DFT results

Formula, Case, Functional, Remark, Result
single Ge atom adsorbed on monolayer 1T-HfS2, -, r2SCAN+rVV10, not checked against measurements; may depend on the cell and k-mesh, "adatom adsorption energy, E_ads = E(slab+atom) − E(slab) − E(atom) -2.024 eV"
"the aqueous conversion of [TiF2(OH)(H2O)3] (octahedral, doublet) to [TiF2(OH)(H2O)2] (trigonal bipyramidal, doublet)", balanced by liquid water, LC-ωPBE-D3(BJ)/SMD//B3LYP-D4 with no outer waters, not checked against measurements, standard-state Gibbs free energy change (25 °C) 5.2 kJ/mol
amorphous oxide with a metal composition of In:Ga:Zn = 3:2:1, "O atom (bonded to 2 In, 1 Ga and 1 Zn; 3.02 Å from the defect) at interstitial H (charge -1; as H on metal; nearest metals In at 1.9 Å, In at 2.2 Å, In at 2.7 Å, In at 2.8 Å and Ga at 2.9 Å)", r²SCAN, "not checked against measurements; a learned potential made the glass; usually not the lowest form at this charge; without the cell's charged background, about 0.2 eV higher per unit of positive charge; with the core hole its sign may differ", initial-state O 1s core-level binding energy shift relative to the O average in the defect-free film -0.20 eV; initial-state ΔBE(O 1s) vs. the same atom without the defect -0.28 eV
Si(100)-(2×1) with one OH and one H coadsorbed on each dimer in a non-alternating arrangement along the row, "surface O atom (bonded to H and Si, and to Sn of the adsorbate; donating an H bond to O; level with the adsorbate-free surface's top heavy atom) beside intact adsorbed SnCl4, coverage = 0.85/nm2", PBEsol ΔSCF on r2SCAN+rVV10 geometries, "its lab check passed, but had no case like this; the surface is metastable, as it has a lower form; at best metastable, as a reacted form is lower", "O 1s binding energy (referenced to the vacuum level of the adsorbate-free surface, calibrated to one measured line) 537.11 eV"